{"compound": "(0001) Zn2P2Se6 surface", "space_group": "R-3", "system": "against: water", "method": "r2SCAN+rVV10", "semilocal IP [eV]": 5.74, "electron affinity Eea calculated with a semilocal XC functional [eV]": 3.92}
{"compound": "heavily phosphorus-doped silicon layer (5×10²⁰ cm⁻³, starting thickness 29 nm) on gallium-doped material (3×10¹⁷ cm⁻³) after a 0.0043 s hold at 1250 °C", "method": "r2SCAN solubility by mass action in a pair-diffusion simulation", "electrically active impurity concentration at the surface [10¹⁹ cm⁻³]": 32.3}
{"compound": "Cu3Br2Cl", "space_group": "Imm2", "method": "r2SCAN+rVV10", "magnetic moment per atom [Bohr magnetons per atom]": 0.00}
{"compound": "crystalline TiRe (B2) at Re-richness level 0.2", "method": "PBE surface energies in the Wulff construction", "{100} area fraction [%]": 91.8}
{"compound": "YAl(BO3)2", "space_group": "R-3", "method": "DFT (r2SCAN)", "ΔEf [eV/atom]": -3.16}
{"compound": "(1 0 1) Zn2SbI surface", "space_group": "I-42d", "method": "r2SCAN+rVV10", "ionisation potential (IP) with the slab's exchange-correlation functional [eV]": 5.31, "electron affinity χ at the slab's level of theory [eV]": 3.65}
{"compound": "Ba(OH)2", "space_group": "C2", "method": "hybrid DFT (HSE06)", "calculated energy gap [eV]": 6.10}
{"compound": "Si: silicon with 1 B and 1 C added, in charge state +1, structure c79efa", "method": "DFT (r2SCAN)", "energy relative to the starting structure [eV]": -2.45}